Formula & System & Method & Remark & Result \\
\hline
aqueous cleavage of the Sn-O bond of Sn(OH)3-OZn(OH)(H2O)2 (a cluster model of an oxide of In, Ga, Zn or Sn, such as IGZO or ITO) by HF with H3O⁺ & 3 extra explicit H2O, [preassociated etchant] = 1 M, via initial coordination of the entering group to the metal & r²SCAN-D4/SMD//B3LYP-D4 & this method missed its lab check; in ωB97M-V/SMD it lies below a neighboring minimum, so is no barrier from that side; includes the metal's uptake of water; the metal may hold too few waters; forms with a further bridge, which can be much lower, were left out & G_rel of the 3rd TS (Sn-O bond-breaking step, T = 25 °C, zero at isolated reactants) -147.3 kJ mol⁻¹ \\
breaking of the Si–N bond by an aqueous HF2⁻ ion in a Si(NHSiH3)(OSiH3)(OH)-NHSiH3 cluster representing silicon oxynitride & associative attack at 1 molar etchant, with 3 more water molecules included explicitly & LC-ωPBE-D3(BJ)/SMD//B3LYP-D4 & this method missed its lab check & G_rel of the 3rd TS (Si-N bond-breaking step, T = 25 °C, zero at isolated reactants) 18.3 kJ mol⁻¹; free energy of the product complex with respect to the isolated reactants at 25 °C -16.9 kJ mol⁻¹ \\
attack by two HF(aq) on the SiN_x model cluster Si(NH2)2F-NHSiH3 with rupture of the Si–N bond & microsolvated by 3 additional H2O, c(preassociated etchant) = 1 mol/L, associative path & ωB97M-V/SMD//B3LYP-D4 & this method missed its lab check; in ωB97M-V/SMD it lies below a neighboring minimum, so is no barrier from that side & relative Gibbs energy of the third transition state (Si-F bond formation, 25 °C, separated reactants = 0) -58.4 kJ mol⁻¹ \\
the aqueous cleavage of the Si-N bond of Si(NH2)2F-NH2 (a cluster model of silicon nitride) by OH⁻ & 3 further explicit waters, etchant at 1 mol/L, associative path & DLPNO-CCSD(T)/CBS//B3LYP-D4 plus ωB97M-V/SMD solvation & this method missed its lab check; in ωB97M-V/SMD it lies below a neighboring minimum, so is no barrier from that side & Gibbs free energy of TS3 (H transfer) relative to the separated reactants at 25 °C -3.8 kJ mol⁻¹; free energy of the Si–N bond-breaking transition state TS4 relative to the isolated reactants at 25 °C -6.2 kJ mol⁻¹ \\
Si-N bond breaking in silicon nitride (modeled by the cluster Si(NHSiH3)2F-NHSiH3) by H2O with assistance from F⁻ in aqueous solution & associative attack at 1 molar etchant, with 3 more water molecules included explicitly & ωB97M-V/SMD//B3LYP-D4 & this method missed its lab check; in ωB97M-V/SMD it lies below a neighboring minimum, so is no barrier from that side & G_rel of the 3rd TS (Si-N bond-breaking step, T = 25 °C, zero at isolated reactants) 16.3 kJ mol⁻¹ \\
Si–O bond cleavage in Si(OSiH3)(OH)2-OSiH3 (a cluster model of SiO2) by HF in aqueous solution & 1 further explicit water, etchant at 1 mol/L, associative path & r²SCAN-D4/SMD//B3LYP-D4 & this method missed its lab check; in ωB97M-V/SMD it lies below a neighboring minimum, so is no barrier from that side & G_rel of the 3rd TS (Si-O bond-breaking step, T = 25 °C, zero at isolated reactants) 35.4 kJ mol⁻¹ \\
aqueous cleavage of the Si-Ge bond of Si(OSiH3)3-GeH3 (a cluster model of SiGe under its native oxide) by HF & associative attack at 1 molar etchant, with 3 more water molecules included explicitly & PBE0-D3(BJ)/SMD//B3LYP-D4 & this method missed its lab check; in ωB97M-V/SMD it lies below a neighboring minimum, so is no barrier from that side & Gibbs free energy of TS3 (H transfer) relative to the separated reactants at 25 °C 37.2 kJ mol⁻¹ \\
aqueous cleavage of the Ge-Ge bond of Ge(OH)2-Ge on an edge of a ten-atom cage cut from germanium and capped with H, as on a (100) face (a cluster model of germanium) by HF & associative attack at 1 molar etchant, with 3 more water molecules included explicitly & r²SCAN-D4/SMD//B3LYP-D4 & this method missed its lab check; in ωB97M-V/SMD it lies below a neighboring minimum, so is no barrier from that side & Gibbs free energy of TS3 (H transfer) relative to the separated reactants at 25 °C 105.2 kJ mol⁻¹; ΔG_TS4 relative to the sum of the isolated reactants (H transfer, T = 25 °C) 105.9 kJ mol⁻¹ \\
Si–O bond cleavage in Si(OH)2F-OSiH3 (a cluster model of SiO2) by HF in aqueous solution & no further explicit waters, etchant at 1 mol/L, associative path & ωB97M-V/C-PCM//B3LYP-D4 & this method missed its lab check; in ωB97M-V/SMD it lies below a neighboring minimum, so is no barrier from that side; the vibrations don't confirm a saddle & G_rel of the 3rd TS (Si-O bond-breaking step, T = 25 °C, zero at isolated reactants) 22.9 kJ mol⁻¹ \\
the aqueous cleavage of the Si-O bond of SiF3-OB(OH)2 (a cluster model of borosilicate glass) by HF & 3 further explicit waters, etchant at 1 mol/L, associative path & ωB97M-V/SMD//B3LYP-D4 & this method missed its lab check; in ωB97M-V/SMD it lies below a neighboring minimum, so is no barrier from that side & Gibbs free energy of TS3 (H transfer) relative to the separated reactants at 25 °C -1.2 kJ mol⁻¹ \\
Ga–As bond cleavage in Ga(OH)2(H2O)-AsH2 (GaAs cluster model) by acetic acid in aqueous solution & 3 extra explicit H2O, [etchant] = 1 M, incoming ligand coordinates to the metal first & ωB97M-V/SMD//B3LYP-D4 & this method missed its lab check; in ωB97M-V/SMD it lies below a neighboring minimum, so is no barrier from that side; includes the metal's uptake of water; the metal may hold too few waters & G_rel of the 3rd TS (Ga-As bond-breaking step, T = 25 °C, zero at isolated reactants) 5.5 kJ mol⁻¹ \\
aqueous wet-etch step in which two HF together break the Ta-O bond of the Ta2O5 model TaO(OH)2-OTaO(OH)2 & 3 extra explicit H2O, [preassociated etchant] = 1 M, via initial coordination of the entering group to the metal & LC-ωPBE-D3(BJ)/SMD//B3LYP-D4 & this method missed its lab check; in ωB97M-V/SMD it lies below a neighboring minimum, so is no barrier from that side; includes the metal's uptake of water; the metal may hold too few waters; forms with a further bridge, which can be much lower, were left out & ΔG‡ of TS3 (step with 2 H transfers) with respect to the separated reactants at 25 °C -100.4 kJ mol⁻¹; ΔG(TS6, Ta–O cleavage) vs. separated reactants at 25 °C -113.3 kJ mol⁻¹ \\